DFT results

orthorhombic La2IrPd (space group Amm2); mBEEF; near-Fermi-level density of states (DOS, window half-width ≈ 0.2 eV) 0.564 states/eV per atom; mean Fermi velocity ⟨vF⟩ 5.228 10⁵ m/s
hexagonal TiCrAlC (space group P-6m2); r2SCAN+rVV10; near-Fermi-level density of states (DOS, window half-width ≈ 0.2 eV) 0.674 states/eV per atom
Ta4Co5 (space group I4/mmm), (100) surface, 4.0 Å film; PBEsol+SOC; near-Fermi-level density of states (DOS, window half-width ≈ 0.2 eV) 1.284 states/eV per atom; largest atomic spin magnetic moment 1.381 μB; largest single-atom μ_orb (magnitude) 0.109 μB
MoCr, (110)-oriented slab, with a thickness of about 10 Å; rVV10; near-Fermi-level density of states (DOS, window half-width ≈ 0.2 eV) 0.973 states/eV per atom